Q: What does HSE06 (relaxed in HSE06) give for substitutional N at the O site in amorphous InGaZnO₄ (O site, d(O–In) = 2.06, 2.21, 2.24 Å and d(O–Zn) = 2.16 Å in the defect-free structure) (remark: a learned potential made the glass; not checked against measurements, and a related check on crystals missed; the RPA puts such levels lower in energy; one site in one model; includes a lasting rearrangement of the glass)?
A: The (−1/+1) transition level below the conduction band is 1.36 eV.